Computed values

Task: estimate the DD-PBE0 on HSE06 geometries result for nitrogen substituting for oxygen in ferroelectric orthorhombic HfO₂ (charge 0, spin 1/2, on the O site with 3 Hf at a mean 2.10 Å, about C1 symmetry, nucleus: Hf with 6 O at 2.04 to 2.23 Å and 1 N at 2.18 Å, 2.18 Å from the atom with the most spin) (remark: the electron may be partly the host's own; the isotropic part lacks core polarization).
Answer: isotropic ¹⁷⁷Hf hyperfine coupling a -17.0 MHz and axial ¹⁷⁷Hf hyperfine coupling b (A∥ = a + 2b) -0.66 MHz

Q: What does ωB97M-V//ωB97X-D3(BJ) give for the gas-phase dissociative ionization e⁻ + SiH(NMe2) → Si(NMe2)⁺ + H + 2 e⁻ (remark: not checked against measurements)?
A: The thermochemical threshold energy at 0 K is 9.49 eV.

Task: estimate the ωB97M-V/SMD//B3LYP-D4 result for hydrolytic Si–N scission mediated by aqueous HF in a Si(NH₂)₃-NH₂ cluster representing silicon nitride (1 M etchant, 3 more waters treated explicitly, associative channel) (remark: this method missed its lab check).
Answer: electronic energy of the reactant complex relative to the separated reactants -72.5 kJ/mol, electronic energy of the first transition state relative to the separated reactants (Si-O forms) -52.8 kJ/mol, electronic energy of the first intermediate relative to the separated reactants (adduct) -76.5 kJ/mol, electronic energy of the second intermediate relative to the separated reactants (adduct) -79.0 kJ/mol, electronic energy of the second transition state relative to the separated reactants (2 H transfers) -55.6 kJ/mol and electronic energy of the third intermediate relative to the separated reactants (adduct) -80.6 kJ/mol

Task: estimate the ωB97X-D3(BJ) result for gaseous WOBr (name: bromooxotungsten).
Answer: W-O distance 1.684 Å, W-Br distance 2.440 Å and Br-W-O angle 139 degrees

Task: estimate the LC-ωPBE-D3(BJ)/SMD//B3LYP-D4 result for Si-N bond breaking by OH⁻(aq) in SiCN modeled as a Si(OH)₃-NHSi(CH₃)₃ cluster (1 M etchant, 3 more waters treated explicitly, associative channel) (remark: this method missed its lab check).
Answer: Gibbs energy of the reactant complex relative to the separated reactants (25 °C) -0.4 kJ/mol, Gibbs energy of the first transition state relative to the separated reactants (Si-O forms, 25 °C) 49.2 kJ/mol, Gibbs energy of the first intermediate relative to the separated reactants (adduct, 25 °C) 30.7 kJ/mol, Gibbs energy of the second transition state relative to the separated reactants (H transfer, 25 °C) 56.2 kJ/mol, Gibbs energy of the second intermediate relative to the separated reactants (adduct, 25 °C) 34.5 kJ/mol and Gibbs energy of the third transition state relative to the separated reactants (Si-N breaks and H transfer, 25 °C) 42.1 kJ/mol

Q: What does ωB97X-D3(BJ) give for gaseous YHEt2⁺ (doublet, rearranged, cation of: diethylhydridoyttrium)?
A: The shortest Y-H distance is 1.933 Å and the shortest Y-C distance is 2.226 Å.

Task: estimate the PBEsol on rescaled r²SCAN geometries result for the bound S–vacancy pair, with the vacancy on the N site, in TiN [Fm3̄m, #225] (remark: not checked against measurements; the small cell strains the interstitial, raising its energy).
Answer: log10 of the vacancies per host atom needed to trap half of the S (100 °C) -90.8, log10 of the vacancies per host atom needed to trap half of the S (400 °C) -50.0 and log10 of the vacancies per host atom needed to trap half of the S (800 °C) -31.1

Q: What does hybrid DFT (HSE06) give for a near-interface V_O at the 4H-SiC(112̄0)/SiO₂ interface (0.6 Å deep in a-SiO₂, measured from interface 1) (remark: one site in one model; shallow levels aren't counted)?
A: The stable charge with the Fermi level at the VBM of 4H-SiC is 2 e and the stable charge with the Fermi level at the CBM of 4H-SiC is 0.00 e.

Task: estimate the rev-vdW-DF2 result for a parallel bilayer of MoSe2 sliding from AbA BcB to AbA CaC stacking (at +4% biaxial strain, sites lettered from the bottom, anions in capitals) (remark: not checked against measurements; sensitive to the choice of valence shells).
Answer: interlayer binding energy 22.27 meV/Å², sliding barrier 20.77 meV per unit cell, sliding barrier per area 2.044 meV/Å² and peak interlayer shear stress 524 MPa

Q: What does B2GP-PLYP-D3(BJ)//ωB97X-D3(BJ) give for the gas-phase dissociative ionization e⁻ + Bi(NH2) → Bi + NH2⁺ + 2 e⁻ (remark: not checked against measurements)?
A: The thermochemical threshold energy at 0 K is 13.10 eV.

Task: estimate the PBE0-D3(BJ)//ωB97X-D3(BJ) result for the W(CO)₅⁺ + H₂O + 2e⁻ channel in electron ionization of gas-phase W(CO)₅(OH₂) (remark: not checked against measurements).
Answer: thermochemical threshold energy at 0 K 9.24 eV

Q: What does rev-vdW-DF2//r²SCAN+rVV10 give for the etch step *RhF + *F → RhF2(g) (the Rh is an adatom, and takes F from the terrace) on Rh(111) with 4.0×10¹⁴ F/cm² on its terrace (surface unit cell of 0.99 nm²) (remark: not checked against measurements; its electronic state is in doubt; r2SCAN+rVV10's magnetism here may be an artefact; the open-shell product is less sure)?
A: The reaction energy (to the separated products) is 2.89 eV, the desorption energy of the gaseous product is 3.20 eV and the desorption energy of the gaseous product (from its lowest adsorbed form found) is 3.32 eV.

Task: estimate the harmonic transition-state theory on r²SCAN+rVV10//rev-vdW-DF2 result for the reaction SiF2CH3* → SiFCH3* + F* on Co/Si-terminated CoSi(100) (remark: the same calculation in rev-vdW-DF2 missed its lab check on barriers; no saddle was found on the path; the slab's lower magnetic state isn't used).
Answer: log10 of the forward rate constant in s⁻¹ (200 °C) 8.7, log10 of the forward rate constant in s⁻¹ (300 °C) 9.7 and log10 of the forward rate constant in s⁻¹ (400 °C) 10.4

Q: What does r²SCAN+rVV10 give for initially bare Ir(111), after adsorbing 11.8 Br per nm² (0.76 nm² cell) (remark: a rebuilt layer, which a real surface needn't reach)?
A: The mean Bader charge before the modification (surface Ir bonded to 1 Br of the added atoms) is -0.07 e, the mean Bader charge after the modification (surface Ir bonded to 1 Br of the added atoms) is 0.09 e, the mean length of the intact back bonds to Ir before the modification (surface Ir bonded to 1 Br of the added atoms) is 2.698 Å and the mean length of the intact back bonds to Ir after the modification (surface Ir bonded to 1 Br of the added atoms) is 2.694 Å.

Task: estimate the ωB97M-V/SMD//B3LYP-D4 result for the aqueous cleavage of the Si-N bond of Si(NHSiH3)2(OH)-NHSiH3 (a cluster model of silicon nitride) by water (helped by NH4⁺) (1 M etchant, 3 more waters treated explicitly, associative channel) (remark: this method missed its lab check; ωB97M-V's Si-N barriers are far below those from measured etch rates).
Answer: Gibbs energy barrier at 25 °C (largest rise from the reactants or any minimum reached first) 84.9 kJ/mol, log10 of the Eyring rate per bond in s⁻¹ (25 °C, 1 mol/L of etchant) -2.1 and log10 of the second-order Eyring rate constant per bond in L mol⁻¹ s⁻¹ (25 °C, dilute limit) -2.1

Q: What does DFT (r2SCAN) give for As-site-doped InAs (F-43m) with 5.6×10²⁰ Se atoms per cm³ (3.12% of that sublattice) (neutral dopant repeated periodically, cell clamped at the dopant-free r2SCAN+rVV10 lattice, SO coupling ignored) (remark: not checked against measurements; the sampled k-points may miss some valleys)?
A: The Fermi level above the conduction band edge (undoped host with as many electrons in jellium) is 1.312 eV.

Q: What does r²SCAN+rVV10 give for a free-standing (112) film of 6 cation layers cut from anatase (I41/amd) TiO2 (at -2% biaxial strain, bare) (remark: not checked against measurements; the k-mesh can miss a band edge)?
A: The electron affinity (from the bulk band edge, mean of both faces) is 5.63 eV.

Task: estimate the LAK on r²SCAN geometries result for ZnO:Ta (P6₃mc) with [Ta] = 8.8×10²⁰ cm⁻³ (2.08% of Zn sites) (ordered doping, neutral 3m-symmetry centers, lattice parameters constrained to undoped r2SCAN values, excluding spin-orbit coupling) (remark: not checked against measurements).
Answer: Fermi level above the conduction band edge (undoped host with as many electrons in jellium) 1.026 eV

Q: What does PBEsol ΔSCF on HSE06 geometries give for an O atom (bonded to 3 Al at 1.80 to 1.89 Å; 4.8 Å into the amorphous Al2O3 from the interface) in a stack of amorphous Al2O3 on amorphous InGa3Zn2O8 (remark: atoms' shifts narrowly missed their lab check; one small model of the interface; includes this model's interface dipole)?
A: The core-level O 1s binding-energy shift (relative to the mean line inside the amorphous InGa3Zn2O8) is -0.35 eV, the initial-state part of the O 1s shift (relative to the mean line inside the amorphous InGa3Zn2O8) is -1.39 eV and the final-state (screening) part of the O 1s shift (relative to the mean line inside the amorphous InGa3Zn2O8) is 1.04 eV.

Task: estimate the PBEsol on r²SCAN geometries result for Zr in solid solution in TiAl₃ [I4/mmm, #139] (rich conditions defined by equilibrium with the elemental solids or by vacancy formation energies falling to zero, other intermetallic or compound phases disregarded) (remark: the same calculation in r2SCAN missed its lab check; this route is in doubt).
Answer: equilibrium activation energy of diffusion by Al vacancies, from its most stable site (Ti-rich) 3.07 eV and equilibrium activation energy of diffusion by Al vacancies, from its most stable site (Al-rich) 5.77 eV

Q: What does B2GP-PLYP-D3(BJ)//ωB97X-D3(BJ) give for the gas-phase dissociative ionization e⁻ + NEtMe → CH3NCHCH3 + H⁺ + 2 e⁻ (parent molecule: ethylmethylaminyl radical) (remark: not checked against measurements)?
A: The thermochemical threshold energy at 0 K is 14.77 eV.

Task: estimate the DFT (r2SCAN) result for Ca-Hf co-doped wurtzite GaN with 16.7% Ca and 16.7% Hf on the cation sites ((0001) film, +2% biaxial strain, one Ga₃₂Ca₈Hf₈N₄₈ SQS) (remark: not checked against measurements).
Answer: electromechanical coupling kt² 11.3 %

Task: estimate the ωB97M-V/SMD//B3LYP-D4 result for the aqueous oxidation of the Si-Si bond of SiH2-SiH2 in the ring SiH2(SiH2)3 (a cluster model of amorphous silicon) by peracetic acid (3 further explicit waters, etchant at 1 mol/L, an alternative to the lowest path found, one-step oxidation) (remark: this method missed its lab check).
Answer: Gibbs energy barrier at 25 °C (largest rise from the reactants or any minimum reached first) 93.6 kJ/mol

Task: estimate the PBE0-D3(BJ) result for gaseous YCl2.
Answer: Y-Cl distance (centre to ligand) 2.416 Å, intrinsic atomic orbital charge on the central Y 0.84 e and Bader charge on the central Y 1.48 e